| crystal | system | functional | remark | C_Q(¹¹⁵In) [MHz] | EFG tensor asymmetry |
|---|---|---|---|---|---|
| low-density a-InGaZnO$_{4}$ model with ρ = 5.53 g·cm⁻³ | In atom (bonded to 5 O; 3.67 Å from the defect) at an O vacancy (charge 0; the missing O was bonded to 2 In and 1 Ga; nearest metals Ga at 1.2 Å, In at 1.8 Å, In at 2.6 Å, Ga at 3.3 Å and Zn at 3.6 Å) | DFT (r2SCAN) | such values missed their lab check, which had only other elements; a learned potential made the glass | -269 | 0.63 |
| am-In$_{2}$O$_{3}$ | In atom (bonded to 5 O at 2.10 to 2.18 Å), quenched sample no. 3, free of defects | DFT (r2SCAN) | such values missed their lab check, which had only other elements; a learned potential made the glass | -129 | 0.83 |